Computed values

compound, symmetry, functional, strongest infrared line [cm-1], strongest infrared line's intensity [km/mol], total infrared intensity [km/mol], highest polar longitudinal frequency [cm-1]
As2P, Cm, r²SCAN+rVV10 and r²SCAN, 317, 11.8, 35.7, 384
LiCuO2, C2/m, DFT-r2SCAN, 600, 1191, 2355, 727
Rb2NaHoF6, I4/m, DFT-r2SCAN, 407, 575, 1759, 468
C14H24Cl12MnN8Nb6, Fm-3m, r²SCAN+rVV10 and HSE06, 395, 1146, 4352, 3172
In3AlO6, R-3, DFT-r2SCAN, 445, 2043, 7021, 685
YAlTeO6, P-31c, DFT-r2SCAN, 535, 2326, 6887, 792
ferric arsenate, Imma, r²SCAN+U and HSE06, 878, 876, 5161, 990
manganese(II) iodate, P21, r²SCAN and HSE06, 719, 1318, 4879, 811
potassium hydrogen cyanamide, P212121, r²SCAN+rVV10 and r²SCAN, 2162, 553, 3447, 3309
Cu4TiSe4, I-42m, DFT-r2SCAN, 331, 341, 642, 339
Mg14MnCrO16, Pmmm, r²SCAN+U and HSE06, 385, 5196, 19477, 712
pyrite-type manganese disulfide, -, r²SCAN and PBEsol+U, 184, 368, 676, 263
Zn2GeSe4, I-4, DFT-r2SCAN, 259, 347, 1205, 299
Ca4P6O19, P-1, DFT-r2SCAN, 920, 1894, 20314, 1331
SrPt(PO4)2, C2/c, DFT-r2SCAN, 886, 3281, 9841, 1195
HfP2O6F2, P-3m1, r²SCAN+rVV10 and r²SCAN, 1114, 6801, 9982, 1298
Ga7S10, R32, DFT-r2SCAN, 325, 917, 5015, 418
Ba2FeUO6, Fm-3m, r²SCAN+U and HSE06, 498, 4587, 11371, 669
BiScS2, P1, r²SCAN+rVV10 and r²SCAN, 233, 685, 2775, 384
rubidium peroxide, Immm, DFT-r2SCAN, 206, 218, 606, 302
NaBaIrH6, F-43m, DFT-r2SCAN, 1667, 5511, 6144, 1734
MgSb2S4, C2/m, r²SCAN+rVV10 and r²SCAN, 207, 1198, 3614, 360
TiSn6F16, C2/c, r²SCAN+rVV10 and r²SCAN, 385, 1412, 10738, 615
Sr3Cu2Fe2O5Se2, I4/mmm, r²SCAN and PBEsol+U, 276, 3558, 10553, 757